Computed values

V₈Mo(101) slab (#139), thickness t = 5.6 Å / PBEsol / work function: 3.93 eV
Rb3RhF6 (P-1), neutral Rb vacancy (6-fold site), 30-atom cell, from the pure elements / SevenNet-l3i5 (machine-learned potential) / defect formation energy: 3.11 eV
AgBr₃(11-20) slab (#166), thickness t = 8.4 Å / r2SCAN / surface energy: 0.08 J/m²
TaPt (P4/nmm), Ni substituting for Pt, 1 in 16 / HSE06 (remark: doubtful: it includes the strain energy of another functional's geometry) / substitution energy: 1.06 eV
Ti₃Ir₂Ge₃ (#189), Al substitutional on Ge (AlGe), substitution level 1/9 / r2SCAN+D3(BJ) / density of states within about 0.4 eV of the Fermi level: 0.571 states/eV per atom
ScAgSnS₄ (#74), Cl substitutional on S (ClS) (next to 1 Ag, 1 Sc and 2 Sn), substitution level 1/16 / HSE06 (remark: doubtful: it includes the strain energy of another functional's geometry) / substitution energy: -0.31 eV
Ti₅Ru₄Al (#123) / r2SCAN / energy of formation: -0.74 eV per atom
PbSnSSe (P21/m) / AK13 / calculated widest gap near the Fermi level: 1.398 eV / calculated gap between filled and empty levels: 1.398 eV